{"compound": "K₂NaZnF₆", "space_group": "I4/m, tetragonal", "method": "PET-MAD-S 1.6 (machine-learned potential)", "remark": "doubtful", "bulk modulus K [GPa]": 49}
{"compound": "PbCdSnS₃", "space_group": "P3m1, trigonal", "method": "MACE-MPA-0 (machine-learned potential)", "bulk modulus K [GPa]": 56}
{"compound": "ordered Ta₀.₅Nb₀.₅N", "space_group": "P6̄2m, hexagonal", "method": "PET-OMAD-S (machine-learned potential)", "bulk modulus K [GPa]": 308}
{"compound": "La₄AuGa", "space_group": "P4/mmm, tetragonal", "method": "DFT (PBEsol)", "bulk modulus K [GPa]": 32}
{"compound": "BaMgSe₂", "space_group": "P6₃/mmc, hexagonal", "method": "HSE12+SOC", "bulk modulus K [GPa]": 49}
{"compound": "Mn₂Co₃Ga", "space_group": "Cmmm, orthorhombic", "method": "DFT (PBEsol)", "bulk modulus K [GPa]": 222}
{"compound": "LuIr₂Al₃", "space_group": "P6/mmm, hexagonal", "method": "MACE-MPA-0 (machine-learned potential)", "bulk modulus K [GPa]": 137}
{"compound": "BaZnSnSi₂", "space_group": "I4̄m2, tetragonal", "method": "PET-MAD-S 1.6 (machine-learned potential)", "bulk modulus K [GPa]": 51}